Task: estimate the HSE06 on r2SCAN geometries result for an O atom (bonded to 3 In; 3.84 Å from the defect) at an O vacancy holding two H (charge 0; as two H on metals; the missing O was bonded to 1 In, 1 Ga and 2 Zn; nearest metals Ga at 1.9 Å, Zn at 2.2 Å, In at 2.4 Å, Zn at 2.5 Å and Ga at 3.5 Å) in amorphous InGaZnO4 (cooled at 3 K/ps) (remark: such values missed their lab check; a learned potential made the glass).
Answer: C_Q(¹⁷O) 3.78 MHz

Q: What does r2SCAN+rVV10//rev-vdW-DF2 give for the reaction AlH(Me-amd)* → AlH* + Me-amd* on Rh(111) (Me-amd: N,N'-dimethylacetamidinate) (remark: the same calculation in rev-vdW-DF2 missed its lab check; DFT didn't follow the whole path; the slab's lower magnetic state isn't used)?
A: The E_a from the adsorbed reactant is 0.80 eV.

Q: What does rev-vdW-DF2 give for surface decomposition of AlBr₂Cl* to AlBrCl* + Br* on the Al termination of Al₃Ti(110) (remark: this method puts whole depositions too far uphill)?
A: The ΔE_r (each adsorbed species calculated separately) is 0.10 eV.

Q: What does DFT-r2SCAN give for an O atom (neighbours Ga at 1.83 Å (which has 4 O), Ga at 2.01 Å (5 O), In at 2.24 Å (5 O); 3.27 Å from the defect) at an O vacancy (charge 0; the missing O was bonded to 2 In and 2 Ga; nearest metals In at 2.0 Å, In at 2.0 Å, Ga at 2.1 Å, Ga at 2.5 Å and Ga at 3.1 Å) in amorphous In-Ga oxide (In:Ga = 1:5) (remark: not checked against measurements; a learned potential made the glass; with the core hole its sign may differ)?
A: The initial-state contribution to the O 1s binding energy shift from the average over O atoms in the defect-free film is -0.28 eV and the change in the atom's initial-state O 1s binding energy on introducing the defect is -0.46 eV.

Task: estimate the r2SCAN with semicore states result for an O atom (bonded to 1 In, 1 Ga and 2 Zn at 1.83 to 2.31 Å) in In-Ga-Zn oxide (amorphous, 5:1:3 metal atomic ratio) (melt-quench model no. 4, without defects) (remark: such values missed their lab check; a learned potential made the glass).
Answer: C_Q(¹⁷O) 2.59 MHz

Task: estimate the RPBE result for the •C≡Si3 defect near the Al₂O₃/4H-SiC(0001) interface (1.0 Å into the 4H-SiC from interface 2, the C face, (000-1), of 4H-SiC against Al2O3, total charge 0, reaction: C-H → bare C + H in a nearby bond) (remark: one path at one site in one model; the same calculation in HSE06 missed its lab check).
Answer: E_a (forward) 2.90 eV

Q: What does B2GP-PLYP-D3(BJ)//ωB97X-D3(BJ) give for I atom loss from gaseous TaCl₂I to form TaCl₂ (remark: not checked against measurements; a ground state's spin is unsure)?
A: The dissociation energy at 0 K is 3.43 eV.

Task: estimate the harmonic transition-state theory on rev-vdW-DF2 result for the reaction Mo(CH2CHCH2)Cp(CO)2* + H* → MoCp(CO)2* + CH3CHCH2* on Mo(111) (remark: this method missed its lab check on barriers; the path may rise further; only an estimate, as no saddle converged).
Answer: 200 °C forward rate constant per site at unit coverages, log10(k/s⁻¹) 4.2, 300 °C forward rate constant per site at unit coverages, log10(k/s⁻¹) 5.9, 400 °C forward rate constant per site at unit coverages, log10(k/s⁻¹) 7.1 and base-10 logarithm of the per-site reverse rate constant in s⁻¹ at 300 °C and unit coverages -5.5